{"compound": "triclinic Ga2HgSSe3", "space_group": "P1, No. 1", "method": "r2SCAN+rVV10", "average Bader volume per Hg atom [Å³]": 25.3, "average Bader volume per Ga atom [Å³]": 14.1, "average Bader volume per Se atom [Å³]": 30.6, "average Bader volume per S atom [Å³]": 27.9}
{"compound": "trigonal CaCs2I6Mn", "space_group": "P-3m1, No. 164", "method": "r2SCAN+U+rVV10", "average Bader volume per Cs atom [Å³]": 42.7, "average Bader volume per Ca atom [Å³]": 13.8, "average Bader volume per Mn atom [Å³]": 13.6, "average Bader volume per I atom [Å³]": 51.3}
{"compound": "tetragonal Cs3F7Si", "space_group": "P4/mbm, No. 127", "method": "r2SCAN meta-GGA", "average Bader volume per Cs atom [Å³]": 34.2, "average Bader volume per Si atom [Å³]": 2.3, "average Bader volume per F atom [Å³]": 15.1}
{"compound": "orthorhombic In5Y6Zn", "space_group": "Cmmm, No. 65", "method": "r2SCAN meta-GGA", "average Bader volume per Y atom [Å³]": 18.4, "average Bader volume per Zn atom [Å³]": 27.6, "average Bader volume per In atom [Å³]": 34.4}
{"compound": "Ca2RuZn6", "space_group": "P-3m1", "method": "r2SCAN meta-GGA", "average Bader volume per Ca atom [Å³]": 13.6, "average Bader volume per Ru atom [Å³]": 24.1, "average Bader volume per Zn atom [Å³]": 18.3}
{"compound": "monoclinic GeNaSe3V", "space_group": "P2_1/m, No. 11", "method": "r2SCAN+rVV10", "average Bader volume per Na atom [Å³]": 9.5, "average Bader volume per Ge atom [Å³]": 20.3, "average Bader volume per V atom [Å³]": 10.7, "average Bader volume per Se atom [Å³]": 32.0}
{"compound": "OsCl4F2", "space_group": "P-1", "method": "r2SCAN+rVV10", "average Bader volume per Os atom [Å³]": 11.6, "average Bader volume per Cl atom [Å³]": 25.1, "average Bader volume per F atom [Å³]": 14.2}
{"compound": "orthorhombic InMn2Zr2", "space_group": "Cmmm, No. 65", "method": "r2SCAN meta-GGA", "average Bader volume per Zr atom [Å³]": 17.8, "average Bader volume per Mn atom [Å³]": 18.3, "average Bader volume per In atom [Å³]": 26.1}
{"compound": "monoclinic Bi2Se7Sn4", "space_group": "C2/m, No. 12", "method": "r2SCAN+rVV10", "average Bader volume per Bi atom [Å³]": 24.3, "average Bader volume per Sn atom [Å³]": 23.6, "average Bader volume per Se atom [Å³]": 32.3}
{"compound": "Na2Li2TiSe4", "space_group": "I-42m", "method": "r2SCAN+rVV10", "average Bader volume per Na atom [Å³]": 11.0, "average Bader volume per Li atom [Å³]": 3.9, "average Bader volume per Ti atom [Å³]": 10.9, "average Bader volume per Se atom [Å³]": 50.6}
{"compound": "monoclinic LaLiSr2Te4", "space_group": "P2/m, No. 10", "method": "r2SCAN+rVV10", "average Bader volume per Li atom [Å³]": 4.8, "average Bader volume per Sr atom [Å³]": 20.4, "average Bader volume per La atom [Å³]": 23.5, "average Bader volume per Te atom [Å³]": 51.8}
{"compound": "AgCdPuO5", "space_group": "C2/c", "method": "r2SCAN+U", "average Bader volume per Ag atom [Å³]": 19.6, "average Bader volume per Cd atom [Å³]": 18.0, "average Bader volume per Pu atom [Å³]": 13.3, "average Bader volume per O atom [Å³]": 14.6}
{"compound": "tetragonal AuNiZr4", "space_group": "P4/mcc, No. 124", "method": "r2SCAN meta-GGA", "average Bader volume per Zr atom [Å³]": 18.9, "average Bader volume per Ni atom [Å³]": 19.2, "average Bader volume per Au atom [Å³]": 24.1}
{"compound": "CaAlIO6", "space_group": "P-31c", "method": "r2SCAN meta-GGA", "average Bader volume per Ca atom [Å³]": 12.3, "average Bader volume per Al atom [Å³]": 3.2, "average Bader volume per I atom [Å³]": 8.3, "average Bader volume per O atom [Å³]": 14.3}
{"compound": "tetragonal In3La5", "space_group": "I4/mcm, No. 140", "method": "r2SCAN meta-GGA", "average Bader volume per La atom [Å³]": 28.8, "average Bader volume per In atom [Å³]": 40.5}
{"compound": "monoclinic HfMg2N6Ta3", "space_group": "C2/m, No. 12", "method": "r2SCAN meta-GGA", "average Bader volume per Mg atom [Å³]": 4.5, "average Bader volume per Hf atom [Å³]": 10.4, "average Bader volume per Ta atom [Å³]": 10.9, "average Bader volume per N atom [Å³]": 12.4}
{"compound": "Y11Si10", "space_group": "I4/mmm", "method": "r2SCAN meta-GGA", "average Bader volume per Y atom [Å³]": 16.6, "average Bader volume per Si atom [Å³]": 29.3}
{"compound": "NiAuZn", "space_group": "I4mm", "method": "r2SCAN meta-GGA", "average Bader volume per Ni atom [Å³]": 11.7, "average Bader volume per Au atom [Å³]": 18.0, "average Bader volume per Zn atom [Å³]": 11.4}
{"compound": "tetragonal GeLa2NSr", "space_group": "P4/mmm, No. 123", "method": "r2SCAN+rVV10", "average Bader volume per Sr atom [Å³]": 19.2, "average Bader volume per La atom [Å³]": 24.7, "average Bader volume per Ge atom [Å³]": 43.5, "average Bader volume per N atom [Å³]": 15.3}
{"compound": "trigonal Rh3ScZn2", "space_group": "P-3m1, No. 164", "method": "r2SCAN meta-GGA", "average Bader volume per Sc atom [Å³]": 9.2, "average Bader volume per Rh atom [Å³]": 17.8, "average Bader volume per Zn atom [Å³]": 11.4}
{"compound": "monoclinic CeLaLi2S4", "space_group": "P2/m, No. 10", "method": "r2SCAN meta-GGA", "average Bader volume per Li atom [Å³]": 4.2, "average Bader volume per La atom [Å³]": 20.7, "average Bader volume per Ce atom [Å³]": 20.1, "average Bader volume per S atom [Å³]": 33.6}
{"compound": "triclinic AsBO3", "space_group": "P-1, No. 2", "method": "r2SCAN+rVV10", "average Bader volume per B atom [Å³]": 1.5, "average Bader volume per As atom [Å³]": 16.3, "average Bader volume per O atom [Å³]": 14.7}
{"compound": "orthorhombic AlScZn2", "space_group": "Cmcm, No. 63", "method": "r2SCAN meta-GGA", "average Bader volume per Sc atom [Å³]": 11.5, "average Bader volume per Zn atom [Å³]": 18.8, "average Bader volume per Al atom [Å³]": 16.4}
{"compound": "tetragonal La2O2Sc4Sn3", "space_group": "I4/mmm, No. 139", "method": "r2SCAN meta-GGA", "average Bader volume per La atom [Å³]": 25.4, "average Bader volume per Sc atom [Å³]": 11.8, "average Bader volume per Sn atom [Å³]": 40.1, "average Bader volume per O atom [Å³]": 14.7}